Task: estimate the DFT (PBEsol) result for neutral F at an interstitial site in VTaO4 (C2/m) (36-atom cell) (remark: doubtful: it relaxed to a cell whose proportions differ from the given one's by over 8%).
Answer: total spin moment ms of the cell 11 Bohr magnetons and maximum atom-resolved spin moment 1.409 Bohr magnetons

Task: estimate the SOGGA result for a Zr-for-vanadium substitution in BaMgAg2V2O8 (P-3) (16.7% Zr).
Answer: total spin moment ms of the cell 1 Bohr magnetons and maximum atom-resolved spin moment 0.192 Bohr magnetons

Task: estimate the DFT-LDA result for a Re-for-Cu substitution in CuBC4N4 (P-43m) (1 in 4).
Answer: total spin moment ms of the cell 2 Bohr magnetons and maximum atom-resolved spin moment 0.948 Bohr magnetons

Task: estimate the AM05 result for a Pd-for-Cu substitution (site 2 of 3) in Co2NiCu3Al6 (Cm) (1 in 9) (remark: doubtful).
Answer: total spin moment ms of the cell 0.192 Bohr magnetons and maximum atom-resolved spin moment 0.037 Bohr magnetons

Q: What does r2SCAN+rVV10 give for an In-for-Mn substitution (next to 4 Br and 2 S) in MnBiS2Br (C2/m) (1 in 6) (remark: not the ground state)?
A: The total spin moment ms of the cell is 24 Bohr magnetons and the maximum atom-resolved spin moment is 4.528 Bohr magnetons.

Q: What does r2SCAN meta-GGA give for a neutral Cl vacancy in Li3ClI2 (Imm2) (30-atom cell)?
A: The total spin moment ms of the cell is 1 Bohr magnetons and the maximum atom-resolved spin moment is 0.072 Bohr magnetons.

Q: What does r2SCAN+rVV10 give for a Mn-for-Li substitution (site 1 of 2) in Li2PbF6 (R3) (1 in 8)?
A: The total spin moment ms of the cell is 5.926 Bohr magnetons and the maximum atom-resolved spin moment is 3.904 Bohr magnetons.

Task: estimate the PBEsol+SOC result for a Nb-for-As substitution (3-fold site) in monoclinic As2Te3 (1 in 12) (remark: doubtful: the moment doesn't fit the electron count, so bands are partly filled on this k-mesh).
Answer: total spin moment ms of the cell 0.548 Bohr magnetons, maximum atom-resolved spin moment 0.289 Bohr magnetons and maximum absolute local orbital moment 0.023 Bohr magnetons

Q: What does DFT (PBEsol) give for a substitutional Mo impurity (site 2 of 2) in 4H-Ge (P63/mmc) (1 in 32)?
A: The total spin moment ms of the cell is 1.998 Bohr magnetons and the maximum atom-resolved spin moment is 1.284 Bohr magnetons.

Q: What does r2SCAN+D3(BJ) give for a B-for-Zn substitution (site 2 of 2) in CdZn2Te3 (C2221) (1 in 8) (remark: doubtful)?
A: The total spin moment ms of the cell is 0.111 Bohr magnetons and the maximum atom-resolved spin moment is 0.031 Bohr magnetons.

Task: estimate the r2SCAN+rVV10 result for neutral Ar at an interstitial site in HgCrF6 (R-3) (32-atom cell).
Answer: total spin moment ms of the cell 8 Bohr magnetons and maximum atom-resolved spin moment 1.698 Bohr magnetons

Q: What does HISS give for a Br-for-S substitution (site 6 of 7) in a sheet of ordered HfS1.4Se0.6 (1 in 14) (remark: doubtful)?
A: The total spin moment ms of the cell is 0.000 Bohr magnetons and the maximum atom-resolved spin moment is 0.062 Bohr magnetons.

Task: estimate the DD-RSH-CAM result for a Sn-for-Mo substitution (site 1 of 2) in β′-MoO3 (P21/c) (1 in 8) (remark: doubtful).
Answer: total spin moment ms of the cell 0.500 Bohr magnetons and maximum atom-resolved spin moment 0.110 Bohr magnetons

Task: estimate the r2SCAN+D3(BJ) result for N substituting for O (site 2 of 3) in AgInSe2O8 (C2/m) (1 in 32).
Answer: total spin moment ms of the cell 1 Bohr magnetons and maximum atom-resolved spin moment 0.456 Bohr magnetons

Task: estimate the rVV10 result for V substituting for Hg in cinnabar (HgS) (P3221) (1 in 12).
Answer: total spin moment ms of the cell 2.926 Bohr magnetons and maximum atom-resolved spin moment 2.271 Bohr magnetons

Task: estimate the r2SCAN+rVV10 result for a Te-for-Cl substitution in Cs2MgMnCl6 (I4/mmm) (1 in 18) (remark: doubtful: the run may have ended in a false, metastable or unconverged electronic or spin state).
Answer: total spin moment ms of the cell 16 Bohr magnetons